Computed values

With PET-OMAD-S+D3(BJ) (machine-learned potential), we obtain for Ba<sub>3</sub>NP (space group P6<sub>3</sub>/mmc, #194) (remark: without LO-TO splitting) a highest-frequency Γ mode without LO–TO splitting of 506 1/cm. Calculations on ordered Si<sub>0.5</sub>Ge<sub>0.25</sub>Sn<sub>0.25</sub> (space group Cm, #8) ([010] axis strained uniaxially by -0.5%) with GFN1-xTB (tight binding) (remark: without LO-TO splitting) yield a highest-frequency Γ mode without LO–TO splitting of 470 1/cm. Calculations on LiVOsPb intermetallic (space group F-43m, #216) with PET-MAD-S 1.6 (machine-learned potential) (remark: without LO-TO splitting) yield a highest-frequency Γ mode without LO–TO splitting of 381 1/cm. With PET-OMAD-S (machine-learned potential), we obtain for magnesium titanium selenide (Mg<sub>2</sub>TiSe<sub>4</sub>) (space group Fd-3m, #227) (1.5 GPa) (remark: without LO-TO splitting) a highest-frequency Γ mode without LO–TO splitting of 334 1/cm. With r²SCAN+D3(BJ), we obtain for ordered Zr<sub>0.5</sub>Ti<sub>0.5</sub>S<sub>2</sub> (space group P2/m, #10) (remark: without LO-TO splitting) a highest-frequency Γ mode without LO–TO splitting of 355 1/cm. With PET-OMAD-S (machine-learned potential), we obtain for stannite Cu<sub>2</sub>HgSnS<sub>4</sub> (remark: without LO-TO splitting) a highest-frequency Γ mode without LO–TO splitting of 331 1/cm. With GGA-PBEsol, we obtain for barium zinc oxide (BaZnO<sub>2</sub>) (space group P3<sub>1</sub>21, #152) (-3.6% strain along [0001], no Poisson relaxation) (remark: without LO-TO splitting) a highest-frequency Γ mode without LO–TO splitting of 640 1/cm. Calculations on VPdNi2Ge2 (space group P4mm) with GGA-PBEsol (remark: without LO-TO splitting) yield a highest-frequency Γ mode without LO–TO splitting of 298 1/cm.